Computed values

Rh₅Ni₃ (space group #119) was studied in r2SCAN meta-GGA, where its computed band gap equals 0.00 eV. Within PET-MAD-S 1.6 (machine-learned potential), Na2MgBr2Cl2 (space group I4/mmm) (remark: without LO-TO splitting) is found to have a highest optical phonon frequency at Γ of 332 cm-1. Within vdW-DF2, VMoS4 (space group C2/m) (remark: doubtful: it includes the strain energy of another functional's geometry) is found to have a heat of formation of -0.91 eV atom⁻¹. trizinc dinitride (Zn₃N₂) (space group #69) was studied in PET-MAD-S 1.6 (machine-learned potential), where its bulk modulus equals 143 GPa.